Computed values

At the r²SCAN+rVV10 level, the etch step *RuO3 + *Cl → RuO3Cl(g) (the Ru is an adatom, and takes Cl from the terrace) on Ru(10-10) with 1.1 Cl per nm² on its terrace (0.92 nm² cell) (remark: r2SCAN+rVV10's magnetism here may be an artefact; the saddle may be that of another motion) shows a Ru-Cl distance at the transition state (a bond that the reaction forms) of 3.37 Å, a Ru-Cl distance at the transition state (a bond that the reaction breaks, shorter of two) of 2.27 Å, a Ru-Cl distance at the transition state (a bond that the reaction breaks, longer of two) of 3.52 Å and a lower bound on the transition state's imaginary frequency of 70 cm-1.